{"formula": "Ru (ruthenium metal)", "sg": "P6₃/mmc", "case": "open [11̄00] step on the (0001) surface, unreconstructed, one layer high", "xc": "PBEsol", "remark": "the same calculation in r2SCAN+rVV10 missed its lab check; not converged with the slab's thickness or the k-mesh", "ratio of step energies (this one's per length to that of the close-packed steps (A and B in turn))": 1.14}